Computed values

Q: What does r²SCAN-D4/SMD//B3LYP-D4 give for the reaction of the F⁻ anion with Zr(OH)₃–OZr(OH)₃ (model compound for ZrO₂) that cleaves the Zr–O linkage in water (with 1 additional explicit H₂O, etchant 1 mol/L, path beginning with the incoming ligand binding to the metal) (remark: this method missed its lab check; the metal has fewer neighbors than in many solids, so may react far more easily than its film; the metal may hold too few waters; with so few waters the barrier may be far off; ωB97M-V's barriers on metals are below measured ones; forms with a further bridge, which can be much lower, were left out)?
A: The maximum Gibbs energy rise from the reactants or any minimum to a later transition state at 25 °C is 58.1 kJ mol⁻¹ and the decadic logarithm of the Eyring–Polanyi rate per bond in s⁻¹ at 25 °C with etchant at 1 mol dm⁻³ is 2.6.

Task: estimate the LC-ωPBE-D3(BJ)/SMD//B3LYP-D4 result for the aqueous cleavage of the In-N bond of InF2(H2O)-NHIn(OH)2(H2O) (a cluster model of InN) by OH⁻ (3 further explicit waters, etchant at 1 mol/L, hydrolysis) (remark: this method missed its lab check; the metal has fewer neighbors than in many solids, so may react far more easily than its film; the metal may hold too few waters; ωB97M-V's barriers on metals are below measured ones; forms with a further bridge, which can be much lower, were left out).
Answer: maximum Gibbs energy rise from the reactants or any minimum to a later transition state at 25 °C 66.0 kJ mol⁻¹ and decadic logarithm of the Eyring–Polanyi rate per bond in s⁻¹ at 25 °C with etchant at 1 mol dm⁻³ 1.2

Task: estimate the LC-ωPBE-D3(BJ)/SMD//B3LYP-D4 result for the splitting of the Ta–N bond of TaO(OH)₂-NHTaO(OH)₂ (a molecular model of the oxidised surface of tantalum nitride) on reaction with HCl in water (3 extra explicit H2O, [preassociated etchant] = 1 M, via initial coordination of the entering group to the metal) (remark: this method missed its lab check; the metal has fewer neighbors than in many solids, so may react far more easily than its film; the metal may hold too few waters; ωB97M-V's barriers on metals are below measured ones; forms with a further bridge, which can be much lower, were left out).
Answer: maximum Gibbs energy rise from the reactants or any minimum to a later transition state at 25 °C 51.0 kJ mol⁻¹ and common logarithm of the transition-state theory (TST) rate per bond per second with 1 molar pre-associated etchant at 25 °C 3.9

Task: estimate the PBE0-D3(BJ)/SMD//B3LYP-D4 result for the In(OH)₂(H₂O)-NHIn(OH)₂(H₂O) + H₂O₂(aq) In-N bond-cleavage step without O-O scission, on a cluster model of InN (1 M etchant, 3 more waters treated explicitly, bond from the metal to the incoming group forms first) (remark: this method missed its lab check; the metal has fewer neighbors than in many solids, so may react far more easily than its film; the metal may hold too few waters; ωB97M-V's barriers on metals are below measured ones; forms with a further bridge, which can be much lower, were left out).
Answer: maximum Gibbs energy rise from the reactants or any minimum to a later transition state at 25 °C 56.9 kJ mol⁻¹ and decadic logarithm of the Eyring–Polanyi rate per bond in s⁻¹ at 25 °C with etchant at 1 mol dm⁻³ 2.8

Task: estimate the r²SCAN-D4/SMD//B3LYP-D4 result for the aqueous cleavage of the Si-H bond of Si(OSiH3)2(SiH3)-H (a cluster model of silicon's native oxide) by HF2⁻ (3 further explicit waters, etchant at 1 mol/L, associative path) (remark: this method missed its lab check).
Answer: maximum Gibbs energy rise from the reactants or any minimum to a later transition state at 25 °C 48.9 kJ mol⁻¹ and decadic logarithm of the Eyring–Polanyi rate per bond in s⁻¹ at 25 °C with etchant at 1 mol dm⁻³ 4.2

Task: estimate the LC-ωPBE-D3(BJ)/SMD//B3LYP-D4 result for H₃PO₄-induced splitting of Zn(OH)(H₂O)₂-SH (ZnS model cluster) at its Zn–S bond under aqueous conditions (1 M etchant, 3 more waters treated explicitly, bond from the metal to the incoming group forms first) (remark: this method missed its lab check; the metal has fewer neighbors than in many solids, so may react far more easily than its film; the metal may hold too few waters; ωB97M-V's barriers on metals are below measured ones).
Answer: maximum Gibbs energy rise from the reactants or any minimum to a later transition state at 25 °C 58.9 kJ mol⁻¹ and decadic logarithm of the Eyring–Polanyi rate per bond in s⁻¹ at 25 °C with etchant at 1 mol dm⁻³ 2.5

Q: What does LC-ωPBE-D3(BJ)/SMD//B3LYP-D4 give for the aqueous cleavage of the Ti-O bond of Ti(OSiH3)2(OH)-OSiH3 (a cluster model of a silicate of Ti) by F⁻ (3 further explicit waters, etchant at 1 mol/L, a path on which the metal first binds the new group) (remark: this method missed its lab check; the metal has fewer neighbors than in many solids, so may react far more easily than its film; the metal may hold too few waters; ωB97M-V's barriers on metals are below measured ones; forms with a further bridge, which can be much lower, were left out)?
A: The maximum Gibbs energy rise from the reactants or any minimum to a later transition state at 25 °C is 32.3 kJ mol⁻¹ and the decadic logarithm of the Eyring–Polanyi rate per bond in s⁻¹ at 25 °C with etchant at 1 mol dm⁻³ is 7.1.

Task: estimate the LC-ωPBE-D3(BJ)/SMD//B3LYP-D4 result for wet-chemical oxidation of the Si-C bond of Si(OH)₂F-CH₃ (low-k organosilicate cluster model) by aqueous CH3CO3H (1 M etchant, +3 explicit H2O, multi-step oxidation) (remark: this method missed its lab check; B3LYP-D4 and ωB97M-V disagree, so the saddle may be misplaced).
Answer: maximum Gibbs energy rise from the reactants or any minimum to a later transition state at 25 °C 175.4 kJ mol⁻¹ and decadic logarithm of the Eyring–Polanyi rate per bond in s⁻¹ at 25 °C with etchant at 1 mol dm⁻³ -17.9

Q: What does LC-ωPBE-D3(BJ)/SMD//B3LYP-D4 give for the breaking of the Si–O bond by aqueous H₃PO₄ in a Si(NH₂)(OH)₂-OSiH₃ cluster representing silicon oxynitride (3 additional explicit water molecules, 1 M etchant, associative pathway, not the lowest path found) (remark: this method missed its lab check; rough, as a constrained structure stands in for a saddle)?
A: The maximum Gibbs energy rise from the reactants or any minimum to a later transition state at 25 °C is 68.8 kJ mol⁻¹.

Q: What does ωB97M-V/C-PCM//B3LYP-D4 give for the aqueous-phase reaction in which H₂SO₅ oxidizes the Si-H bond of a SiH₂(GeH₃)-H cluster used to model SiGe (one-step oxidation mechanism, with 3 additional explicit waters, etchant as a preformed complex at 1 M) (remark: this method missed its lab check; B3LYP-D4 and ωB97M-V disagree, so the saddle may be misplaced; probably too high, as this functional overestimates saddles with a long O-O bond)?
A: The maximum Gibbs energy rise from the reactants or any minimum to a later transition state at 25 °C is 158.2 kJ mol⁻¹ and the common logarithm of the transition-state theory (TST) rate per bond per second with 1 molar pre-associated etchant at 25 °C is -14.9.

Q: What does r²SCAN-D4/SMD//B3LYP-D4 give for the aqueous cleavage of the Ge-Si bond of GeH(SiH3)(OH)-SiH3 (a cluster model of SiGe) by water (helped by H3PO4) (3 further explicit waters, etchant at 1 mol/L, direct path with no adduct) (remark: this method missed its lab check; ωB97M-V's barriers for Ge and SiGe are far above those from measured etch rates)?
A: The maximum Gibbs energy rise from the reactants or any minimum to a later transition state at 25 °C is 161.4 kJ mol⁻¹ and the decadic logarithm of the Eyring–Polanyi rate per bond in s⁻¹ at 25 °C with etchant at 1 mol dm⁻³ is -15.5.

Task: estimate the ωB97M-V/C-PCM//B3LYP-D4 result for solution-phase Si–Cl scission by HF (halogen-etched silicon model cluster Si(SiH₃)₃–Cl, water as solvent) (with 6 extra explicit water molecules and 1 M etchant, via an associative route) (remark: this method missed its lab check; rough, as its top isn't a saddle).
Answer: maximum Gibbs energy rise from the reactants or any minimum to a later transition state at 25 °C 37.6 kJ mol⁻¹ and decadic logarithm of the Eyring–Polanyi rate per bond in s⁻¹ at 25 °C with etchant at 1 mol dm⁻³ 6.2

Task: estimate the LC-ωPBE-D3(BJ)/SMD//B3LYP-D4 result for the aqueous etch step in which HF₂⁻ breaks the Si-N bond of SiF₂-NH in silicon nitride modeled as the ring cluster SiF₂NH(SiH₂NH)₃ (3 additional explicit water molecules, 1 M etchant, associative pathway, not the lowest path found) (remark: this method missed its lab check; ωB97M-V's Si-N barriers are far below those from measured etch rates).
Answer: maximum Gibbs energy rise from the reactants or any minimum to a later transition state at 25 °C 37.2 kJ mol⁻¹

Task: estimate the ωB97M-V/SMD//B3LYP-D4 result for Si-H bond breaking of SiH(GeH₃)₂-H, modeling SiGe, by water with the help of NH₃ in aqueous medium (with 3 extra explicit water molecules and 1 M etchant, via an associative route) (remark: this method missed its lab check; rough, as its top isn't a saddle).
Answer: maximum Gibbs energy rise from the reactants or any minimum to a later transition state at 25 °C 102.8 kJ mol⁻¹, decadic logarithm of the Eyring–Polanyi rate per bond in s⁻¹ at 25 °C with etchant at 1 mol dm⁻³ -5.2 and log_10 of the second-order transition-state theory rate constant per bond in M⁻¹ s⁻¹ (25 °C, dilute limit) -5.2

Task: estimate the ωB97M-V/SMD//B3LYP-D4 result for Si-Si scission by HF(aq) (Si model cluster: SiH(SiH₃)₂-SiH₃) (with 4 extra explicit water molecules and 1 M etchant, via an associative route) (remark: this method missed its lab check).
Answer: maximum Gibbs energy rise from the reactants or any minimum to a later transition state at 25 °C 119.4 kJ mol⁻¹, decadic logarithm of the Eyring–Polanyi rate per bond in s⁻¹ at 25 °C with etchant at 1 mol dm⁻³ -8.1 and log_10 of the second-order transition-state theory rate constant per bond in M⁻¹ s⁻¹ (25 °C, dilute limit) -8.1

Q: What does ωB97M-V/C-PCM//B3LYP-D4 give for H₃PO₄-assisted hydrolysis of the Si-O bond of Si(CH₂SiH₃)(OH)₂-OSiH₃ in water (cluster model of a low-k film or silane monolayer) (3 additional explicit water molecules, 1 M etchant, associative pathway, not the lowest path found) (remark: this method missed its lab check)?
A: The maximum Gibbs energy rise from the reactants or any minimum to a later transition state at 25 °C is 106.5 kJ mol⁻¹.

Q: What does PBE0-D3(BJ)/SMD//B3LYP-D4 give for the aqueous cleavage of the Si-O bond of SiF3-OSiH3 (a cluster model of SiO2) by water (no further explicit waters, etchant at 1 mol/L, associative path) (remark: this method missed its lab check)?
A: The maximum Gibbs energy rise from the reactants or any minimum to a later transition state at 25 °C is 108.1 kJ mol⁻¹ and the base-10 logarithm of the per-bond Eyring rate (s⁻¹) in neat water at 25 °C is -6.2.

Task: estimate the r²SCAN-D4/SMD//B3LYP-D4 result for the aqueous cleavage of the Si-O bond of Si(OH)3-OB(OH)3⁻ (a cluster model of borosilicate glass) by water (helped by NH3) (with 3 extra explicit water molecules and 1 M etchant, via an associative route) (remark: this method missed its lab check).
Answer: maximum Gibbs energy rise from the reactants or any minimum to a later transition state at 25 °C 50.3 kJ mol⁻¹ and decadic logarithm of the Eyring–Polanyi rate per bond in s⁻¹ at 25 °C with etchant at 1 mol dm⁻³ 4.0

Q: What does ωB97M-V/SMD//B3LYP-D4 give for the aqueous oxidation of the Ge-Si bond of GeH(SiH3)2-SiH3 (a cluster model of SiGe) by H2O2 with HCl (3 further explicit waters, etchant at 1 mol/L, its parts already together, one-step oxidation) (remark: this method missed its lab check; ωB97M-V's barriers for Ge and SiGe are far above those from measured etch rates)?
A: The maximum Gibbs energy rise from the reactants or any minimum to a later transition state at 25 °C is 139.3 kJ mol⁻¹ and the common logarithm of the transition-state theory (TST) rate per bond per second with 1 molar pre-associated etchant at 25 °C is -11.6.

Q: What does r²SCAN-D4/SMD//B3LYP-D4 give for the aqueous cleavage of the Ge-N bond of GeF3-NH2 (a cluster model of the oxidised surface of a nitride of Ge) by HF2⁻ (3 further explicit waters, etchant at 1 mol/L, associative path) (remark: this method missed its lab check; another path, with a much lower barrier, may be taken instead)?
A: The maximum Gibbs energy rise from the reactants or any minimum to a later transition state at 25 °C is 69.9 kJ mol⁻¹ and the decadic logarithm of the Eyring–Polanyi rate per bond in s⁻¹ at 25 °C with etchant at 1 mol dm⁻³ is 0.5.

Task: estimate the ωB97M-V/C-PCM//B3LYP-D4 result for the aqueous cleavage of the Si-B bond of SiH2(OH)-BH3⁻ (a cluster model of boron-doped silicon) by HF2⁻ with NH4⁺ (reactants plus 3 explicit H2O, preformed etchant complex conc. 1 M, direct non-adduct route) (remark: this method missed its lab check).
Answer: maximum Gibbs energy rise from the reactants or any minimum to a later transition state at 25 °C 93.5 kJ mol⁻¹ and common logarithm of the transition-state theory (TST) rate per bond per second with 1 molar pre-associated etchant at 25 °C -3.6

Task: estimate the ωB97M-V/C-PCM//B3LYP-D4 result for the breaking of the Ga-O bond in a cluster model of Ga₂O₃, GaF₂(H₂O)-OGa(OH)₂(H₂O), on reaction with HF₂⁻ in the aqueous phase (1 M etchant, 3 more waters treated explicitly, bond from the metal to the incoming group forms first) (remark: this method missed its lab check; the metal has fewer neighbors than in many solids, so may react far more easily than its film; the metal may hold too few waters; ωB97M-V's barriers on metals are below measured ones; forms with a further bridge, which can be much lower, were left out).
Answer: maximum Gibbs energy rise from the reactants or any minimum to a later transition state at 25 °C 38.2 kJ mol⁻¹ and decadic logarithm of the Eyring–Polanyi rate per bond in s⁻¹ at 25 °C with etchant at 1 mol dm⁻³ 6.1

Task: estimate the ωB97M-V/SMD//B3LYP-D4 result for the oxidation of the Si–Si bond in the silicon cluster model Si(OH)₃-Si(SiH₃)₃ by HO₂⁻ in aqueous solution (1 M etchant, +3 explicit H2O, multi-step oxidation) (remark: this method missed its lab check).
Answer: maximum Gibbs energy rise from the reactants or any minimum to a later transition state at 25 °C 40.6 kJ mol⁻¹, decadic logarithm of the Eyring–Polanyi rate per bond in s⁻¹ at 25 °C with etchant at 1 mol dm⁻³ 5.7 and log_10 of the second-order transition-state theory rate constant per bond in M⁻¹ s⁻¹ (25 °C, dilute limit) 9.7

Task: estimate the ωB97M-V/C-PCM//B3LYP-D4 result for the aqueous cleavage of the Sc-O bond of Sc(OH)F(H2O)-OSc(OH)2(H2O) (a cluster model of Sc2O3) by OH⁻ (3 further explicit waters, etchant at 1 mol/L, hydrolysis) (remark: this method missed its lab check; the metal has fewer neighbors than in many solids, so may react far more easily than its film; the metal may hold too few waters; ωB97M-V's barriers on metals are below measured ones; forms with a further bridge, which can be much lower, were left out).
Answer: maximum Gibbs energy rise from the reactants or any minimum to a later transition state at 25 °C 33.9 kJ mol⁻¹ and decadic logarithm of the Eyring–Polanyi rate per bond in s⁻¹ at 25 °C with etchant at 1 mol dm⁻³ 6.8

Q: What does ωB97M-V/C-PCM//B3LYP-D4 give for the aqueous cleavage of the Si-N bond of Si(NH2)3-N(SiH3)2 (a cluster model of silicon nitride) by water (helped by H2PO4⁻) (3 further explicit waters, etchant at 1 mol/L, associative path) (remark: this method missed its lab check; another of the molecules may react from a side branch more easily; a lower path may exist; ωB97M-V's Si-N barriers are far below those from measured etch rates)?
A: The maximum Gibbs energy rise from the reactants or any minimum to a later transition state at 25 °C is 76.6 kJ mol⁻¹ and the decadic logarithm of the Eyring–Polanyi rate per bond in s⁻¹ at 25 °C with etchant at 1 mol dm⁻³ is -0.6.

Q: What does ωB97M-V/C-PCM//B3LYP-D4 give for Si–Si bond rupture in aqueous medium with OH⁻ as the etching species (silicon represented by the cluster SiF₃–SiH(SiH₃)₂) (with 3 extra explicit water molecules and 1 M etchant, via an associative route) (remark: this method missed its lab check)?
A: The maximum Gibbs energy rise from the reactants or any minimum to a later transition state at 25 °C is 54.8 kJ mol⁻¹ and the decadic logarithm of the Eyring–Polanyi rate per bond in s⁻¹ at 25 °C with etchant at 1 mol dm⁻³ is 3.2.

Task: estimate the PBE0-D3(BJ)/SMD//B3LYP-D4 result for the aqueous cleavage of the Si-Si bond of SiH-Si at a corner of a ten-atom cage cut from silicon and capped with H, as on a (111) face (a cluster model of silicon) by F⁻ with NH4⁺ (reactants plus 3 explicit H2O, preformed etchant complex conc. 1 M, direct non-adduct route) (remark: this method missed its lab check; rough, as its top isn't a saddle; B3LYP-D4 and ωB97M-V disagree, so the saddle may be misplaced).
Answer: maximum Gibbs energy rise from the reactants or any minimum to a later transition state at 25 °C 122.0 kJ mol⁻¹ and common logarithm of the transition-state theory (TST) rate per bond per second with 1 molar pre-associated etchant at 25 °C -8.6

Q: What does ωB97M-V/C-PCM//B3LYP-D4 give for the aqueous cleavage of the Si-Ge bond of Si(GeH3)(OH)2-GeH3 (a cluster model of SiGe) by HF (2 further explicit waters, etchant at 1 mol/L, an alternative to the lowest path found, associative path) (remark: this method missed its lab check; ωB97M-V's barriers for Ge and SiGe are far above those from measured etch rates)?
A: The maximum Gibbs energy rise from the reactants or any minimum to a later transition state at 25 °C is 77.9 kJ mol⁻¹.

Q: What does ωB97M-V/SMD//B3LYP-D4 give for the aqueous cleavage of the Ti-O bond of Ti(OH)3-OTi(OH)3 (a cluster model of TiO2) by acid hydrolysis with H3O⁺ (3 further explicit waters, etchant at 1 mol/L, hydrolysis) (remark: this method missed its lab check; the metal has fewer neighbors than in many solids, so may react far more easily than its film; the metal may hold too few waters; ωB97M-V's barriers on metals are below measured ones; forms with a further bridge, which can be much lower, were left out)?
A: The maximum Gibbs energy rise from the reactants or any minimum to a later transition state at 25 °C is 39.9 kJ mol⁻¹.

Task: estimate the r²SCAN-D4/SMD//B3LYP-D4 result for the aqueous cleavage of the Si-O bond of Si(OSi(OH)3)2F-OSi(OH)3 (a cluster model of SiO2) by OH⁻ (3 additional explicit water molecules, 1 M etchant, associative pathway, not the lowest path found) (remark: this method missed its lab check).
Answer: maximum Gibbs energy rise from the reactants or any minimum to a later transition state at 25 °C 58.0 kJ mol⁻¹

Q: What does ωB97M-V/SMD//B3LYP-D4 give for Si–Si bond cleavage by water in the Si cluster model Si(OH)₃-SiH(SiH₃)₂ in the aqueous phase (3 additional explicit water molecules, pure water, associative pathway, not the lowest one found) (remark: this method missed its lab check)?
A: The maximum Gibbs energy rise from the reactants or any minimum to a later transition state at 25 °C is 92.4 kJ mol⁻¹.

Task: estimate the ωB97M-V/SMD//B3LYP-D4 result for H₃PO₄-induced splitting of Si(OH)₃-OSi(OH)₃ (SiO₂ model cluster) at its Si–O bond under aqueous conditions (with 2 extra explicit water molecules and 1 M etchant, via an associative route) (remark: this method missed its lab check).
Answer: maximum Gibbs energy rise from the reactants or any minimum to a later transition state at 25 °C 68.6 kJ mol⁻¹, decadic logarithm of the Eyring–Polanyi rate per bond in s⁻¹ at 25 °C with etchant at 1 mol dm⁻³ 0.8 and log_10 of the second-order transition-state theory rate constant per bond in M⁻¹ s⁻¹ (25 °C, dilute limit) 0.8